Computed values

1. Lu₂Sc₄SiS₅ [Cmcm, #63]: r2SCAN, from the optical spectrum intraband plasma frequency 3.49 eV
2. Na₅Cd₁₂In₁₂ [P-6m2, #187]: r2SCAN, from the optical spectrum intraband plasma frequency 5.35 eV
3. Ca₂NiCuH₆ [Fm-3m, #225]: r2SCAN, from the optical spectrum intraband plasma frequency 4.40 eV
4. Zr₄Al₅C₇ [P6₃/mmc, #194]: r2SCAN+rVV10, from the optical spectrum intraband plasma frequency 3.58 eV
5. Mg₂InGa₄ [I4/mmm, #139]: r2SCAN, from the optical spectrum intraband plasma frequency 4.80 eV
6. Ba₃La₂Ge₂Te₄ [R3m, #160]: r2SCAN+rVV10, from the optical spectrum intraband plasma frequency 2.33 eV
7. Cs₆InO₃ [C2/m, #12], wavelength: 555, thickness: 200: r2SCAN+rVV10, from the optical spectrum intraband plasma frequency 1.76 eV
8. CuAl₆Ge₂ [P-62m, #189]: r2SCAN, from the optical spectrum intraband plasma frequency 6.63 eV
9. MgAl₅ [P6₃/mmc, #194]: r2SCAN, from the optical spectrum intraband plasma frequency 9.14 eV
10. layered LiTiO₂ [R-3m, #166]: r2SCAN, from the optical spectrum intraband plasma frequency 2.73 eV
11. Sc₁₇CO₆N₁₀ [C2/m, #12]: r2SCAN, from the optical spectrum intraband plasma frequency 4.43 eV
12. CsAuBr₃ [Pm-3m, #221]: r2SCAN, from the optical spectrum intraband plasma frequency 3.72 eV
13. BiSb₄S₈ [F-43m, #216]: r2SCAN+rVV10, from the optical spectrum intraband plasma frequency 1.08 eV
14. TiW₇ [Im-3m, #229]: r2SCAN, from the optical spectrum intraband plasma frequency 5.94 eV
15. RbNb₃Se₃ [P2₁/m, #11], wavelength: 633, thickness: 10: r2SCAN, from the optical spectrum intraband plasma frequency 2.00 eV
16. Ti₂Ta₃ [R-3m, #166]: r2SCAN+rVV10, from the optical spectrum intraband plasma frequency 4.03 eV